First-principles data

formula & space group & system & method & solution energy of Cu [eV] & dissolution energy of copper at saturation [eV] & ΔV per Cu atom [Å3] & heat of solution at saturation minus that from the element [eV] \\
\hline
B$_{3}$Co$_{2}$Fe$_{3}$ & I$\bar{4}$2m, no. 121 & dilute Cu impurity & r²SCAN & 0.47 & 0.47 & -0.3 & 0.00 \\
BCo$_{4}$Ge & Pnma, no. 62 & dilute Cu impurity & r²SCAN & 0.28 & 0.28 & 0.9 & 0.00 \\